Calculations on NiRhZn₄ [I4/mmm] with AM05 (remark: doubtful: it includes the strain energy of another functional's geometry) yield a formation energy of -0.1 eV atom⁻¹.

Calculations on BaCaAu2AsP [C2/m] with HSE06 yield a formation energy of -1.0 eV atom⁻¹.

Calculations on Ag₂BiGaSe₄ [I-4] with r²SCAN yield a formation energy of -0.4 eV atom⁻¹.

With RPA@r2SCAN, we obtain for ScIrSi3 [I4mm] (remark: doubtful: it includes the strain energy of another functional's geometry) a formation energy of -0.5 eV atom⁻¹.